compound & symmetry & case & functional & remark & electron work function [eV] & experiment \\
\hline
ScCd₃ & - & thin film exposing the (0001) face, ca. 10 Å thick & DFT (r2SCAN) & - & 4.0 & - \\
PbSnSe₂ & R3̄m, no. 166 & (112̄0) surface, 6.4 Å thin film & DFT (PBE) & - & 3.9 & - \\
zirconium ditelluride & P3̄m1, no. 164 & two-dimensional (2D) nanosheet, 4L & WC & - & 4.9 & - \\
PdAu₄ & C2/m, no. 12 & (001) surface, 18.0 Å thin film & revPBE & - & 4.7 & - \\
LuGa₃ & Pm3̄m, no. 221 & (111) surface, 9.8 Å thin film & DFT (PBE) & - & 4.1 & - \\
face-centered cubic gold & - & (111) surface, 12.0 Å thin film & DFT (PBE) & - & 5.2 & work function 5.31 eV (fcc, (111) face) \\
Sb₂Se₂Te & - & neutral Sb vacancy (next to 3 Se and 3 Te) in a sheet, supercell size: 35 atoms & DFT (PBE) & doubtful & 5.0 & - \\
titanium oxybromide & Pmmn, no. 59 & two-dimensional (2D) nanosheet, 1L & rev-vdW-DF2 & - & 5.1 & - \\
HfVS₄ & P2/m, no. 10 & two-dimensional (2D) nanosheet, 1L & DFT (PBE) & - & 5.9 & - \\
CrB-type YbSi & - & (001) surface, 3.8 Å thin film & DFT (PBEsol) & - & 3.0 & - \\
PdGe & - & (001) film, about 10 Å thick, with Al for the outermost Ge & rVV10 & - & 4.2 & - \\
W₂MoSi₆ & C222, no. 21 & (001) surface, 6.6 Å thin film & DFT (PBEsol) & - & 4.3 & - \\
ScGe2SbSe5 & P3m1 & sheet, 2 layers & DFT (LDA) & doubtful & 4.3 & - \\
manganese & Fm3̄m, no. 225 & (110) surface, 5.0 Å thin film & DFT (PBE) & doubtful & 4.4 & Mn (I-43m): work function 4.1 eV (photoelectric) \\
TaGaAs & C2, no. 5 & (001) surface, 18.0 Å thin film & DFT (PBEsol) & - & 4.2 & - \\
titanium disilicide & - & thin film exposing the (001) face, about 7 Å thick, with tin in place of the outermost silicon & DFT (PBEsol) & - & 4.2 & - \\
C40 niobium disilicide & P6₂22, no. 180 & (0001) surface, 10.9 Å thin film & DFT (PBE) & - & 4.1 & NbSi2 (P6222): work function 4.19 eV (298 K) \\
hcp iridium & P6₃/mmc, no. 194 & (101̄0) surface, 14.1 Å thin film & rSCAN & - & 5.6 & Ir (Fm-3m): work function 5.67 eV (one particular crystal face) \\
ZrNiSi2 & Pmn21 & (100) surface, 7.7 Å film & DFT (LDA) & - & 4.3 & - \\
Pt₂GeSi & - & thin film exposing the (001) face, roughly 11 angstroms thick, using the ordered phase's crystallographic axes, outermost silicon atoms replaced by lead & vdW-DF-C09 & - & 3.8 & - \\
HfWC & P3m1, no. 156 & (112̄0) surface, 6.2 Å thin film & DFT (PBEsol) & - & 3.5 & - \\
TiNbCu₂ & P2/m, no. 10 & (100) surface, 9.6 Å thin film & DFT (r2SCAN) & - & 3.8 & - \\
titanium monoselenide & Pnma, no. 62 & (010) surface, 3.4 Å thin film & DFT (PBEsol) & - & 4.1 & - \\
Mg3Sn & - & (0001) film, about 10 Å thick, with Zn for the outermost Mg & DFT (PBE) & - & 3.8 & - \\